Computed values

Crystal & Case & Theory & Remark & Result \\
\hline
CoAl(110) slab with one O atom substituted at the Al site 2.1 Å below its Al/Co-terminated surface & oxygen relaxes away from the ideal site & RPBE on rescaled rev-vdW-DF2 geometries & the same calculation in rev-vdW-DF2 missed its lab check on pure metals & substitution energy (O taken from gaseous H2O minus H2, Al returned to solid Al) 4.09 eV; segregation energy (from the like site 4.1 Å deep, negative if this site is favored) -0.64 eV \\
Ag in place of one Pt atom 4.6 Å below the Pt(111) surface & - & RPBE on rescaled rev-vdW-DF2 geometries & the same calculation in rev-vdW-DF2 missed its lab check on pure metals & substitution energy (Ag taken from solid Ag, Pt returned to solid Pt) 0.16 eV \\
IrAl(110) slab with one Rh atom substituted at the Al site 4.4 Å below its Al/Ir-terminated surface & - & rev-vdW-DF2 & this method missed its lab check on pure metals & substitution energy (Rh taken from solid Rh, Al returned to solid Al) 3.38 eV \\
In_Si defect in the topmost plane of the Si-terminated (10$\bar{1}$2) surface of NbSi$_2$ & - & r2SCAN+rVV10 on rescaled rev-vdW-DF2 geometries & the same calculation in rev-vdW-DF2 missed its lab check on pure metals & substitution energy (In taken from gaseous InH3 minus 3/2 H2, Si returned to solid Si) -1.46 eV; segregation energy (from the like site 4.1 Å deep, negative if this site is favored) -1.26 eV \\